OFR2 run on In4AlSb5 (R3m) finished: calculated minimum direct energy gap = 0.222 eV
LDA+U run on Ce2O2Se (P-3m1), on the lattice of Ce2O2S finished: maximum atom-resolved spin moment = 0.894 μB
DFT (r2SCAN) run on Zr2NbB6 (P6/mmm) finished: electronic density of states near the Fermi level (within about 0.2 eV) = 0.207 states/eV per atom
hybrid DFT (HSE06) run on TiSi (titanium monosilicide) (P21/m) finished: calculated band gap Eg = 0.00 eV; vs experiment: TiSi (Pnma): band gap 0 eV (metallic, no gap)
MACE-MPA-0 (machine-learned potential) run on ScAgZn2 (F-43m) finished: GH = 22.18 GPa, VRH-averaged elastic modulus E = 60.75 GPa, elastic tensor component C11 = 89.34 GPa, elastic tensor component C12 = 71.65 GPa, elastic tensor component C44 = 40.31 GPa, Poisson's ratio (Voigt–Reuss–Hill average) = 0.369
HISS+SOC run on Cu3Ni3Sn2 (Fmmm), -3% biaxial strain in the (100) plane finished: electronic density of states near the Fermi level (within about 0.2 eV) = 0.352 states/eV per atom, strain energy Es = 4.090 meV per atom, mean biaxial stress (tension positive) = -1.577 GPa
evGW@r2SCAN run on AuAlSe2 (I-42d), on the lattice of AgAlSe2 finished: calculated band gap Eg = 1.20 eV
SevenNet-0 (machine-learned potential) run on Sc3Ga (Pm-3m) finished: formation energy per atom = -0.35 eV atom⁻¹
hybrid DFT (HSE06) run on SrRhFeB2 (I-4m2) finished: calculated band gap Eg = 0.00 eV
MACE-MPA-0 (machine-learned potential) run on SnAlSe (P4/nmm) (remark: without LO-TO splitting) finished: top zone-centre optical mode = 187 cm-1
HSE03 run on Na2AgAuF8 (Fmmm) (remark: doubtful: it includes the strain energy of another functional's geometry) finished: energy of mixing ΔE_mix (reference states: NaAgF4 and NaAuF4, both in space group I4/mcm) = 0.696 meV per atom
DFT (r2SCAN) run on In3AlSb4 (P-4m2) (remark: without LO-TO splitting) finished: top zone-centre optical mode = 307 cm-1
rSCAN run on BaPdAs (P-6m2) finished: electronic density of states near the Fermi level (within about 0.2 eV) = 0.558 states/eV per atom, average electron speed at the Fermi level = 4.953 10⁵ m/s
HLE17 run on Pb4SSeTe2 (Pm) finished: CBM effective mass = 0.53 m_e
DFT (r2SCAN) run on TiAl6 (C2/m) finished: electronic density of states near the Fermi level (within about 0.2 eV) = 0.617 states/eV per atom
DFT (PBEsol) run on SrLaAuS3 (Cmcm) finished: formation energy per atom = -1.65 eV atom⁻¹